Compound & Space group & Case & Method & Remark & Result \\
\hline
silver bismuth tungstate & I$\bar{4}$ & neutral O$_{i}$ center, 24-atom cell & DD-RSH-CAM & - & theoretical widest DOS gap near the Fermi level E$_F$ 2.930 eV; theoretical energy gap between occupied and unoccupied states 1.612 eV \\
(0 0 1)-oriented PtHfGe surface & Pnma & 19.1 Å film & r2SCAN meta-GGA & - & electron work function 4.22 eV \\
tI32-BaGe$_3$ & - & Ca$_{Ba}$ center (12-fold site), 1 in 8 & HSE06 hybrid DFT & doubtful: it includes the strain energy of another functional's geometry & substitution energy 0.61 eV \\
(0 0 1)-oriented Zn$_3$NiPt surface & C2/c & 6.4 Å film & GGA-PBEsol & - & electron work function 4.87 eV \\
Mg2Hg6SeSTe6 & Pm & - & MACE-MPA-0 (machine-learned potential) & - & K$_0$ 35 GPa \\
AgZnIn & P3m1 & neutral In vacancy, 27-atom cell, from the pure elements & r2SCAN meta-GGA & - & defect formation energy 0.29 eV \\
TbRuGa$_3$ & Pm$\bar{3}$m, #221 & neutral interstitial oxygen atom, 30-atom supercell & MS1 & - & electronic density of states near the Fermi level (within about 0.4 eV) 0.553 states/eV per atom; spin polarization near E$_F$ -28.76 %; total spin moment m$_s$ of the cell 35.9 μ_B; largest local spin magnetic moment μ$_{spin}$ 5.845 μ_B \\
(11$\bar{2}$0)-oriented B$_2$PSb surface & R3m & 6.9 Å film & PET-OMat-S (machine-learned potential) & - & surface formation energy 1.06 J/m^2 \\
Ni$_5$PtCoFe$_5$ & Cm & - & GGA-PBEsol & - & V/N 11.2 Å³/atom \\
MnTiO$_4$ & P2$_1$/c & neutral Vac$_{Ti}$ center, 36-atom cell, from the pure elements & r2SCAN meta-GGA & - & defect formation energy 14.91 eV \\
AlFe$_8$Nb$_2$Ta & P3m1 & - & PBEsol+DMFT & - & highest long-lived on-site d-electron moment in the paramagnetic (PM) phase 0.878 μ_B; maximum equal-time d-shell moment 2.007 μ_B \\
Ru$_5$V$_3$ & Pbam & - & GGA-PBEsol & - & elastic-constant Debye temperature T$_D$ 490.0 K \\
In5P3AsSb & Cm & neutral O interstitial, 30-atom cell & HISS & - & theoretical widest DOS gap near the Fermi level E$_F$ 1.103 eV; theoretical energy gap between occupied and unoccupied states 1.103 eV \\
Cu2SnS3 & Cc & I substituting for S (site 3 of 3), 1 in 18 & GGA-PBEsol & doubtful: it includes the strain energy of another functional's geometry & substitution energy 0.70 eV \\
Al$_3$Co$_4$Ti$_2$ & P$\bar{3}$m1 & neutral Ti$_{Co}$ center (8-fold site), 36-atom cell & r2SCAN+rVV10 & - & electronic density of states near the Fermi level (within about 0.4 eV) 0.425 states/eV per atom; spin polarization near E$_F$ 33.38 %; total spin moment m$_s$ of the cell 16.35 μ_B; largest local spin magnetic moment μ$_{spin}$ 1.299 μ_B \\
Ti$_4$CSb$_2$ & - & (001)-oriented film, about 14 Å thick (on the ordered crystal's own axes), with Sc for the outermost Ti & HSE06 hybrid DFT & - & theoretical band gap E$_g$ 0.00 eV \\